compound	symmetry	case	functional	remark	result
atomic N adlayer on the Si/Ti-terminated C54-TiSi2(131) surface (a < b < c)	-	supercell area of 1.11 nm²	rev-vdW-DF2	the surface itself rearranges	work function at a coverage of 16.3 per nm² 5.33 eV; average Bader charge per adsorbate at a coverage of 16.3 nm⁻² -2.06 e
initially clean Cu(110) after adsorption of 8.4 Cl atoms per nm²	-	0.72 nm² supercell	r²SCAN+rVV10	this method missed its lab check on level shifts	work function (WF) 6.07 eV; Δφ vs. the unmodified surface 1.53 eV
Mo	Im-3m	freestanding 2.37 nm (100) film, 15-layer slab	PBEsol on rescaled r²SCAN geometries	this method missed its lab check on elements' work functions	WF 3.98 eV
adsorbed layer of Al atoms on Rh(111)	-	supercell area of 1.01 nm²	rev-vdW-DF2	lies above a mixture of thinner and denser layers in rev-vdW-DF2	work function at a coverage of 4.0 per nm² 4.54 eV; average Bader charge per adsorbate at a coverage of 4.0 nm⁻² 1.10 e; work function at a coverage of 6.0 per nm² 4.50 eV; average Bader charge per adsorbate at a coverage of 6.0 nm⁻² 1.07 e